Computed values

reaction C2H5* + O* → CH3CH* + OH* on the Ru(0001) surface by harmonic transition-state theory on rev-vdW-DF2 (remark: this method missed its lab check on barriers) → log10 of the forward rate coefficient in s⁻¹ per surface site at 200 °C, for unit coverages of the reactants 0.0, log10 of the forward rate coefficient in s⁻¹ per surface site at 300 °C, for unit coverages of the reactants 2.3, log10 of the forward rate coefficient in s⁻¹ per surface site at 400 °C, for unit coverages of the reactants 4.0, log10 of the site-normalized backward rate constant in s⁻¹ at unit coverages, 300 °C 3.9
formation of cyclo[CH2CH2CHCHCH]* and H* from cyclo[CH2CH2CH2CHCH]* on the Mo(111) facet by harmonic transition-state theory on rev-vdW-DF2 (remark: this method missed its lab check on barriers) → log10 of the forward rate coefficient in s⁻¹ at 200 °C 11.3, log10 of the forward rate coefficient in s⁻¹ at 300 °C 11.6, log10 of the forward rate coefficient in s⁻¹ at 400 °C 11.8, log10 of the site-normalized backward rate constant in s⁻¹ at unit coverages, 300 °C 7.8, log10 of the reaction probability per incident gas molecule at 300 °C 0.0